Simulation summary

At the r²SCAN+D3(BJ)-ATM level, Cu3SrSO3 (space group Pm) (remark: doubtful: the cell and its end members may not have kept one structure) shows an energy of mixing from SrCu3O4 and SrCu3S4 in the Cmmm structure of 127.3 meV/atom.
At the r2SCAN level, Cu3SrS2O2 (space group Amm2) (remark: doubtful: the cell and its end members may not have kept one structure) shows an energy of mixing from SrCu3O4 and SrCu3S4 in the Cmmm structure of 155.6 meV/atom.